{"compound": "isolated Fe atom on substrate-free 1T-HfSe2 single layer with a cross-layer Se vacancy pair on nearest-neighbour top and bottom sites", "method": "HSE06+rVV10 on r²SCAN+rVV10 geometries", "remark": "the same calculation in r2SCAN+rVV10 missed its lab check; the empty opening is metastable", "−ΔE_ads at the most stable site, relative to the free atom [eV]": 3.39, "saddle-point energy for passing through, measured from the free-atom limit [eV]": -2.25, "energy relative to an adatom on the pristine sheet at its deepest site [eV]": -0.84, "E_TS for penetration vs. adatom on the pristine sheet [eV]": 0.30}
{"compound": "Ge", "space_group": "Fd-3m", "system": "slip by 1/2[1-10] on (111), in the shuffle set, under 2% compressive biaxial strain in the plane", "method": "LDA on r²SCAN geometries", "remark": "not checked against measurements", "γ_usf with in-plane atomic positions held fixed and relaxation along the plane normal [mJ/m²]": 1137}
{"compound": "HCl* → Cl* + H* on Cl-precovered Rh(111) (4.0 Cl atoms/nm²)", "system": "cell cross-section 1.01 nm^2", "method": "harmonic transition-state theory on rev-vdW-DF2", "remark": "this method missed its lab check on clean surfaces' barriers; the saddle is mainly another motion than the bond's breaking", "log10 of the backward rate constant in site⁻¹ s⁻¹ at 300 °C and unit coverages": 5.3}
{"compound": "InGaZnO4 in the amorphous phase", "system": "O atom (bonded to 1 In, 1 Ga and 1 Zn; 3.21 Å from the defect) at interstitial H (charge -1; as H on metal; nearest metals In at 1.9 Å, In at 2.0 Å, Ga at 3.2 Å, Ga at 3.3 Å and Ga at 3.4 Å)", "method": "r2SCAN", "remark": "not checked against measurements; a learned potential made the glass; usually not the lowest form at this charge; includes a lasting rearrangement of the glass; without the cell's charged background, about 0.2 eV higher per unit of positive charge; with the core hole its sign may differ", "ΔE_B(O 1s, initial state) with respect to the pristine-film O average [eV]": -0.52, "initial-state O 1s core-level shift (CLS) from the same atom's binding energy in the pristine structure [eV]": -0.04}
{"compound": "gaseous MeCH=NH", "system": "name: ethanimine", "method": "ωB97X-D3(BJ)", "r_min(C–H bond) [angstrom]": 1.090, "maximum C–H bond length [angstrom]": 1.099, "C-C internuclear distance [angstrom]": 1.497, "C–N bond length [angstrom]": 1.266, "N–H bond length [angstrom]": 1.020}
{"compound": "otherwise H-covered Si(001)-2×1", "system": "band of the antisymmetric deformation of SiH3 bonded to Ge (4 modes per cell) at the reacting site after the step Si2H6(g) → SiH3* + SiH3* (at neighbouring atoms of two dimers in one row (bare Ge and bare Ge)), 2.4 nm² cell", "method": "r²SCAN+rVV10", "remark": "the product may have lower forms", "intensity-weighted band center in the harmonic approximation [cm-1]": 935, "vibrational wavenumber in the harmonic approximation with hydrogen exchanged for deuterium [cm-1]": 670}
{"compound": "gaseous Al(CH3CH(CH2)CH3)2(acac)", "system": "10 Pa in 100 Pa of N2, acac: acetylacetonate", "method": "unimolecular rate theory on CCSD(T)//PBE0-D3(BJ)", "remark": "the same calculation in ωB97M-V missed its lab check on main-group rates", "log10 of the total unimolecular decomposition rate constant in s⁻¹ at 100 °C, one-step channels": -15.7, "log10 of the total unimolecular decomposition rate constant in s⁻¹ at 200 °C, one-step channels": -9.5, "log10 of the total unimolecular decomposition rate constant in s⁻¹ at 300 °C, one-step channels": -5.5, "log10 of the total unimolecular decomposition rate constant in s⁻¹ at 400 °C, one-step channels": -2.4, "temperature giving a total first-order rate constant of 0.01 s⁻¹ for one-step unimolecular decomposition [°C]": 410}
{"compound": "Cu", "space_group": "Fm-3m", "system": "substitutional La impurity", "method": "RPBE + defect scattering theory", "residual resistivity increase per at.% of defects, dilute limit [μΩ cm per at.%]": 11.8}
{"compound": "gas-phase dissociation HfCl4(PMe3) → HfCl4 + PMe3", "method": "r²SCAN-D4//ωB97X-D3(BJ)", "remark": "not checked against measurements", "energy required to break the bond at T = 0 K [eV]": 1.04}
{"compound": "In-Ga-Zn oxide (amorphous, 3:1:2 metal atomic ratio)", "system": "Zn atom (bonded to 4 O at 1.99 to 2.06 Å), defect-free quenched configuration #5", "method": "LAK on r²SCAN geometries", "remark": "such values missed their lab check; a learned potential made the glass; the sign means little, as η is near 1", "⁶⁷Zn quadrupolar coupling constant C_Q [MHz]": 17.1}
{"compound": "amorphous In-Zn oxide (In:Zn = 1:1)", "system": "In atom (bonded to 6 O at 2.12 to 2.33 Å), defect-free, quenched sample 1", "method": "LAK on r²SCAN geometries", "remark": "such values missed their lab check, which had only other elements; a learned potential made the glass", "nuclear quadrupole interaction constant C_Q(¹¹⁵In) [MHz]": 205}
{"compound": "bare Ru(0001) surface", "system": "tris(dimethylamino)silane adsorbed, simulation cell cross-section 1.01 nm²", "method": "r²SCAN+rVV10", "change in surface dipole moment per simulation cell upon adsorption (positive when its positive end faces outward) [e Å]": 1.10, "adsorption-induced change in work function, ΔW [eV]": -1.99, "ZPVE contribution to the adsorption energy [eV]": 0.05, "entropy of adsorption in the harmonic approximation at 250 °C and 1 bar [J/(mol K)]": -260}
{"compound": "bare, unpassivated (110) RuAl", "system": "surface Al atom (bonded to 6 Ru and Al, and to F of the adsorbate; 0.2 Å above the adsorbate-free surface's top heavy atom; one of 2 alike) beside intact adsorbed WF6, adsorbed at an areal density of 1.00/nm²", "method": "r²SCAN ΔSCF on r²SCAN+rVV10 geometries", "remark": "its lab check passed, but had no case like this; partly dissociated, with a bond stretched by over 18%; its calibration, in a metal, may not carry over; at best metastable, as a reacted form is lower", "E_B(Al 2p3/2) (E_F = 0, calibrated to one experimental line) [eV]": 72.41}
{"compound": "bare GaAs(110)", "system": "reaction Be (adatom) + Ga (top layer) → Be (top layer) + Ga (adatom) (an adatom's exchange into the top layer), periodic surface cell, 1.35 nm²", "method": "rev-vdW-DF2//r²SCAN+rVV10", "remark": "not checked against measurements", "activation energy [eV]": 0.22, "activation energy of the reverse reaction [eV]": 1.15}
{"compound": "beta-Si3N4", "space_group": "P63/m", "system": "interstitial Pt atom, total magnetization (μB): 1 for q = -1, 0 for q = -2", "method": "HSE06", "remark": "one charge is never the lowest (negative U)", "double acceptor level (2-/-) above E_v [eV]": 4.04, "double acceptor level (2-/-) below E_c [eV]": 1.73}
{"compound": "Ru_i in amorphous Si3N4", "system": "q = 0, mean over supercells", "method": "DD-PBE0 on r²SCAN geometries", "remark": "not checked against measurements; a learned potential made the glass; the guest binds to a flaw of the glass in some cells", "migration energy barrier to a distance of 10 Å, referenced to the lowest site [eV]": 3.88}
{"compound": "F(ads) on Mo(110) predosed with Si to 16.9 atoms per nm²", "system": "cell cross-section 1.12 nm^2", "method": "RPBE//rev-vdW-DF2", "remark": "the same calculation in rev-vdW-DF2 missed its lab check on clean surfaces", "chemisorption or physisorption energy (negative if bound) [eV]": -4.81, "weakening of adsorption relative to the clean surface (positive if weaker) [eV]": -0.20}
{"compound": "otherwise clean Si0.5Ge0.5(001)-2×1, strained to the lattice of Si (−2.0%)", "system": "reaction CH2* → CH* + H* (decomposition of an adsorbed fragment; the group's H moves to a surface Si atom that is two bonds from its site) bridging the two atoms of one dimer (Si and Si), 2.36 nm² cell", "method": "RPBE//r²SCAN+rVV10", "remark": "not checked against measurements; one random arrangement of the alloy", "E_rxn [eV]": 0.48, "ΔE to the best-site product found [eV]": 0.28}
{"compound": "Al", "space_group": "Fm-3m", "system": "substitutional Ga on the Al site at the maximum of the generalized stacking fault energy (GSFE) curve for 1/6[11-2] slip on the (111) plane", "method": "r2SCAN", "remark": "not checked against measurements", "segregation energy at the site closest to the fault plane (negative = bound) [eV]": -0.057, "Δγ per 1% of sites (dilute random solution estimate) [mJ/m²]": -2.9}
{"compound": "amorphous In-Ga-Zn oxide (In:Ga:Zn = 4:2:3)", "system": "O atom (bonded to 1 In, 1 Ga and 2 Zn; 3.74 Å from the defect) at interstitial H (charge -1; as a hydroxyl; nearest metals Zn at 2.6 Å, In at 2.6 Å, In at 2.7 Å, Ga at 2.8 Å and Ga at 3.1 Å)", "method": "LAK on r²SCAN geometries", "remark": "such values missed their lab check; a learned potential made the glass; it may ionize in a larger cell; metals trap two of the electrons, and in HSE06 such forms are almost never as stable as charge +1", "¹⁷O quadrupole coupling constant (C_Q) [MHz]": -1.44}
{"compound": "In-Ga-Zn oxide (amorphous, 5:1:3 metal atomic ratio)", "system": "O atom (bonded to 2 In and 2 Zn; 3.68 Å from the defect) at interstitial H (charge +1; as a hydroxyl; nearest metals Zn at 2.4 Å, In at 2.6 Å, Ga at 2.6 Å, In at 2.8 Å and In at 3.1 Å)", "method": "r2SCAN", "remark": "not checked against measurements; a learned potential made the glass; without the cell's charged background, about 0.2 eV higher per unit of positive charge; with the core hole its sign may differ", "ΔE_B(O 1s, initial state) with respect to the pristine-film O average [eV]": -0.09, "initial-state O 1s core-level shift (CLS) from the same atom's binding energy in the pristine structure [eV]": 0.10}
{"compound": "the reaction CH3C(O)CHC(CH)O* → CH3C(O)CHC(C)O* + H* on Si-terminated CoSi2(111)", "method": "r²SCAN+rVV10//rev-vdW-DF2", "remark": "not checked against measurements; the surface itself rearranges", "reaction energy at infinite separation of the adsorbed species [eV]": 0.20}
{"compound": "a free-standing (100) film of 8 cation layers cut from tetragonal (P42/nmc) ZrO2", "system": "indexed on a 3.6 × 3.6 × 5.2 Å cell, with 3 × (O added as a peroxide) on each face per 37 Å² cell", "method": "r²SCAN+rVV10", "remark": "not checked against measurements; it may have no barrier to the lower form; only metastable", "layer-averaged bond length for cation layer 1 (layer 1 outermost, both faces averaged) [angstrom]": 2.160, "layer-averaged bond length for cation layer 2 (layer 1 outermost, both faces averaged) [angstrom]": 2.176, "layer-averaged bond length for cation layer 3 (layer 1 outermost, both faces averaged) [angstrom]": 2.160, "layer-averaged bond length for cation layer 4 (layer 1 outermost, both faces averaged) [angstrom]": 2.163}
{"compound": "a shorted capacitor of tetragonal (P4mm) BaTiO3 (001) between SrO-ended SrRuO3(001) electrodes", "system": "9 cation planes thick, ending in TiO2, cubic perovskite SrRuO3 strained to fit the film, abrupt single-domain model, polarity named as it started, planes counted from the interface that the polarization points away from", "method": "r²SCAN+rVV10", "remark": "not checked against measurements; the film lost most of its polarization as it relaxed", "Bader charge averaged over the cations in cation plane 7 [e]": 2.31, "Bader charge averaged over the cations in cation plane 8 [e]": 1.56, "Bader charge averaged over the cations in cation plane 9 [e]": 2.30}